Computed values

Within rev-vdW-DF2, decomposition of adsorbed Ru(CO)5 to adsorbed Ru(CO)4 and adsorbed CO on the Ru(0001) surface (remark: it probably has a faster way to split; a reactant or product has no intact minimum) is found to have a ruthenium-oxygen distance in the activated complex (bond being broken) of 2.89 angstrom, a rigid-slab imaginary frequency at the first-order saddle point, given as a positive number of 55 cm-1 and a Bader charge on the adsorbate in the transition state (net) of -1.34 e.